bare Ir(111), surface Ir atom (bonded to 9 Ir, and to Si of the adsorbate; level with the adsorbate-free surface's top heavy atom; one of 2 alike) beside reacted SiBr4 (split into Br2Si (on Ir) and 2 × Br (on Ir)), coverage 0.98 per nm² by r2SCAN on r2SCAN+rVV10 geometries (remark: other products may be lower) → Bader charge of Ir (ground state) -0.46 e, Bader charge of Ir (with the core hole, counting its charge) -0.57 e